Calculated properties

silicon-II, substitutional arsenic impurity (As(Si)), 1 in 32 | revPBE | DOS within ~0.4 eV of EF: 0.381 states/eV per atom